Simulation summary

crystal; space group; system; method; remark; result
InP; P63mc; wurtzite structure, in tension along [0001], other stresses relaxed; r2SCAN; -; tensile modulus at low strain 120 GPa
monoclinic zirconium oxide; -; gallium dopant on a zirconium site complexed with a missing oxygen atom, charge 0, spin 1/2, on the O site with 3 Zr at a mean 2.09 Å, about C1 symmetry, nucleus: Zr with 6 O at 2.04 to 2.26 Å, with the most spin; DD-PBE0 on HSE06 geometries; "hardly checked against measurements for such a metal; this charge is never the stable one; the orbital term is left out, and may be large; the isotropic part lacks core polarization"; b(⁹¹Zr) (axial hf coupling, A∥ = a + 2b) -13.1 MHz